compound  functional  result
NHNH* dissociation to NHN* + H* at the (111) surface of molybdenum  rev-vdW-DF2  N-H bond length in the transition state (breaking bond) 1.35 Å; magnitude of the imaginary frequency at the transition state in the rigid-slab approximation 1229 cm⁻¹; q_ads(TS), net Bader charge -1.21 e; zero-point energy contribution to the forward activation barrier -0.20 eV
reaction Ti(CH3CH(CH3)O)2(NH2)* → Ti(CH3CH(CH3)OH)(CH3CH(CH3)O)(NH)* on N/Ti-terminated TiN(100)  rev-vdW-DF2  N-H bond length in the transition state (breaking bond) 1.47 Å; length of the forming O-H bond in the transition state 1.14 Å; magnitude of the imaginary frequency at the transition state in the rigid-slab approximation 887 cm⁻¹; q_ads(TS), net Bader charge -0.29 e; zero-point energy contribution to the forward activation barrier -0.13 eV